Computed values

Compound & Symmetry & System & Theory & Result \\
\hline
CuAl5 & Pmmm & on the lattice of AgAl5 & HSE06 & average DOS within approximately ±0.2 eV of the Fermi level 0.294 states/eV per atom \\
KLuSe2 & P-3m1 & -2% biaxial strain in the (10-10) plane & RS-DDH & calculated band gap E$_{g}$ 3.19 eV \\
ZrTaFeAl3 & R3m & - & PBEsol & lowest q = 0 optical phonon frequency ν$_{opt}$ (minus sign if imaginary) 95.42 cm^-1 \\
Tl$_{2}$AlH$_{5}$ & P4/mmm & - & SCAN & hole effective mass m$_{h}$* harmonically averaged over directions 0.387 m_e \\